DFT results

interstitial F in amorphous In2O3 by r2SCAN (remark: a learned potential made the glass; not checked against measurements; a lower hop is often missed; one hop doesn't show how mobile it is) => standard deviation across sites of the lowest single-hop activation energy of F, charge -1 0.39 eV
reaction Al(CH3)3* → Al(CH3)2* + CH3* on Al-terminated γ-TiAl(110) precovered with 3.7 CH3CH(CH3)O per nm², A = 1.37 nm² by RPBE//rev-vdW-DF2 (remark: the layer rearranges into a higher form than its reference, and a lower one may exist; the search may have missed a lower arrangement of the layer; the barrier may be far too high, as the top wasn't joined to the reactant; no saddle, as the path falls straight to the products) => energy of the highest point on the proposed reaction path with respect to the isolated adsorbed products 1.48 eV, energy of the highest point on the proposed path relative to the gas-phase reactant 1.95 eV
amorphous mixed oxide of indium, gallium and zinc in the atomic proportions 2:1:2, O atom (bonded to 2 In and 2 Zn; 2.80 Å from the defect) at an O vacancy with one H 3.5 Å away (charge -1; as H on metal; the missing O was bonded to 2 In and 1 Zn; the metals nearest to the vacant site are In at 1.6 Å, Zn at 1.7 Å, Zn at 1.8 Å, In at 3.6 Å and Zn at 4.0 Å) by r2SCAN (remark: not checked against measurements; a learned potential made the glass; metals trap two of the electrons, and in HSE06 such forms are almost never as stable as charge +1; without the cell's charged background, about 0.2 eV higher per unit of positive charge; with the core hole its sign may differ) => initial-state O 1s core-level binding energy shift relative to the O average in the defect-free film -0.10 eV, initial-state ΔBE(O 1s) vs. the same atom without the defect 0.06 eV
protonolysis reaction HfF<sub>4</sub>(g) + CH<sub>3</sub>SH(g) → Hf(CH<sub>3</sub>S)F<sub>3</sub>(g) + HF(g) by ωB97M-V//ωB97X-D3(BJ) (remark: this method missed its lab check on transition metals' reaction enthalpies) => heat of reaction ΔH at 298 K 96.7 kJ mol⁻¹, Gibbs free energy change for the reaction at 100 °C and 1 bar 98.7 kJ mol⁻¹, Gibbs free energy change for the reaction at 200 °C and 1 bar 99.6 kJ mol⁻¹, Gibbs free energy change for the reaction at 300 °C and 1 bar 100.4 kJ mol⁻¹, Gibbs free energy change for the reaction at 400 °C and 1 bar 101.2 kJ mol⁻¹
N2O adsorbed on Ru(0001) precovered with 4.9 C2H5 per nm², 1.02 nm² cell by RPBE//rev-vdW-DF2 (remark: the same calculation in rev-vdW-DF2 missed its lab check on clean surfaces; the layer has a lower arrangement that the search missed; the search may have missed a lower arrangement of the layer) => E<sub>ads</sub> (negative if bound) 0.12 eV
IrO2 (space group P42/mnm), Ag on O's site by RPBE on r²SCAN geometries (remark: not checked against measurements) => dissolution energy of Ag with bulk Ag and O<sub>2</sub> as reference states 6.14 eV
(0001) surface of β-Si<sub>3</sub>N<sub>4</sub> bearing 6.0 NH<sub>2</sub> and 6.0 NH per square nanometer, band of the umbrella of CH3 bonded to N (one mode per cell) at the reacting site after the step N-Hf(NH2)(NEtMe)2* + NH3 → N-Hf(NH2)2(NEtMe)* + HNEtMe (earlier: Hf(NEtMe)4 binds at N-H and loses NEtMe as HNEtMe, then NH3 replaces the grafted group's NEtMe with NH2, releasing HNEtMe), simulation cell of 1.5 nm² by rev-vdW-DF2 (remark: not checked against measurements; the product may have lower forms) => infrared intensity I<sub>⊥</sub> (per cell, field perpendicular to the surface plane) 0.1 km/mol
amorphous Ga-Zn-O with Ga:Zn = 1:1, Zn atom (bonded to 5 O; to 4 O without the defect; 2.72 Å from the defect) at interstitial H (charge -1; as a hydroxyl; nearest metals Zn at 2.4 Å, Ga at 2.5 Å, Ga at 2.6 Å, Zn at 2.7 Å and Ga at 3.0 Å) by HSE06 on r²SCAN geometries (remark: such values missed their lab check; a learned potential made the glass; metals trap two of the electrons; includes a lasting rearrangement of the glass; the sign means little, as η is near 1) => zinc-67 quadrupolar coupling C_Q -7.7 MHz
H<sub>3</sub>PO<sub>4</sub>-assisted hydrolysis of the Si-O bond in the SiH(CH<sub>3</sub>)<sub>2</sub>-OSiH<sub>3</sub> cluster model of a silylated oxide or low-k film, in aqueous solution, associative pathway, 3 additional explicit waters, etchant concentration 1 mol/L by ωB97M-V/SMD//B3LYP-D4 (remark: this method missed its lab check; in ωB97M-V/SMD it lies below a neighboring minimum, so is no barrier from that side) => Gibbs free energy of TS2 (Si–O bond cleavage with H transfer) relative to the separated reactants at 25 °C 91.3 kJ mol⁻¹
gas-phase dissociation Mo(C2Me2)(CO)5⁺ → Mo(C2Me2)(CO)4 + CO⁺, C2Me2: 2-butyne by ωB97M-V//ωB97X-D3(BJ) (remark: not checked against measurements) => 0 K dissociation energy 8.12 eV
Si(111) with a single bromine atom chemisorbed on each first-layer silicon atom, etch step (*Si)3SiBr + H2O(g) → (*Si)2SiBr(OH) + *SiH (H2O breaking the Si-Si back bond), in-plane cell area of 1.15 nm² by RPBE//r²SCAN+rVV10 (remark: r2SCAN+rVV10 missed its lab check on barriers; a higher saddle may lie on the way) => activation energy from the adsorbed state 3.23 eV
solid Pt(C8H8NO)2 (C8H8NO has SMILES CC([O-])=Cc1ccccn1), hypothetical molecular crystal isostructural with its palladium counterpart, space group P21/c, 2 formula units per primitive cell by rev-vdW-DF2 (remark: this method missed its lab check on differences between like compounds; probably too high, as the crystal has no thermal expansion or disorder) => molar sublimation entropy Δ_subS_m(298 K, 1 bar) 247 J/(mol K)
zinc-blende BAs, Si<sub>B</sub>–H<sub>i</sub>, charge 0, C3v symmetry, local vibrational mode: the highest of 4, mainly a stretch of Si-H by PBEsol at r²SCAN's lattice => harmonic mode frequency ω (64-site supercell, Brillouin zone sampled at one point) 1738 1/cm
Al<sub>0.75</sub>Sc<sub>0.25</sub>N (wurtzite), Si content 6.25% of cation sites, compensating cation vacancies 2.08% of cation sites, (0001) epitaxial film, +1% biaxial strain, alloy modeled by one Al<sub>32</sub>Sc<sub>12</sub>Si<sub>3</sub>N<sub>48</sub> SQS, polarization reversal of 48 formula units along the lowest path found without constraints by r²SCAN+rVV10 (remark: not checked against measurements) => ΔE<sub>sw</sub> (switching barrier) 63.4 meV per formula unit
α-cristobalite SiO2(101) with 4.9 single silanols per nm², band of the Si-O stretch of O bonded to Hf and Si (mixed with the Hf-O stretch of O bonded to Hf and Si; one mode per cell) at the reacting site before the step Hf-O-H* + ZrCl4 → Hf-O-ZrCl3* + HCl (earlier: HfCl4 binds at O-H and loses Cl as HCl, then H2O replaces the grafted group's Cl with OH, releasing HCl (three times)), 1.6 nm² cell by rev-vdW-DF2 (remark: not checked against measurements) => infrared intensity I<sub>⊥</sub> (per cell, field perpendicular to the surface plane) 470 km/mol
one Rh atom filling a single Ir vacancy 0.8 Å beneath the Si-terminated (011) facet of IrSi, axes chosen so that b < a < c by r²SCAN+rVV10 on rescaled rev-vdW-DF2 geometries (remark: the same calculation in rev-vdW-DF2 missed its lab check on pure metals) => E<sub>f</sub>(Rh_Ir) with respect to solid Rh and Ir -0.32 eV, segregation energy relative to the equivalent site 3.5 Å below the surface (negative if this site is favored) 0.01 eV